{"formula": "BiHgCs2Cl6", "sg": "P4/mmm", "xc": "MACE-MPA-0 (machine-learned potential)", "formation energy per atom [eV/atom]": -1.41}
{"formula": "Pt2Pd3RuSi3", "sg": "Pm", "case": "-2.25% uniaxial strain along [100]", "xc": "DFT-r2SCAN", "electronic density of states near the Fermi level (within about 0.2 eV) [states/eV per atom]": 0.379, "E_strain [meV atom⁻¹]": 3.150, "σ (uniaxial, tension positive) [GPa]": -2.980}
{"formula": "HgGaTe2", "sg": "R-3m", "xc": "DFT-r2SCAN", "mean Fermi speed [10⁵ m/s]": 11.64}
{"formula": "Fe2PtNi", "sg": "Cmmm", "case": "-3% uniaxial strain along [001]", "xc": "EAM (force field)", "average volume per atom [Å^3/atom]": 11.7}
{"formula": "ordered Sn0.75Si0.25O2", "sg": "P2", "case": "uniaxial strain ∥ [100]: +3%, transverse dimensions constant", "xc": "DFT-PBEsol", "remark": "doubtful", "directionally averaged hole effective mass (harmonic mean) [mₑ]": 2.236}
{"formula": "WNbO4", "sg": "P-6m2", "case": "-3% biaxial strain in the (0001) plane, other dimensions held", "xc": "r2SCAN+D3(BJ)", "electronic density of states near the Fermi level (within about 0.2 eV) [states/eV per atom]": 0.423}
{"formula": "GeIn2S2Te2", "sg": "R3m", "xc": "rev-vdW-DF2", "electronic density of states near the Fermi level (within about 0.2 eV) [states/eV per atom]": 0.515}
{"formula": "PdNi3", "sg": "Fm-3m", "xc": "MEAM (force field)", "average volume per atom [Å^3/atom]": 12.1}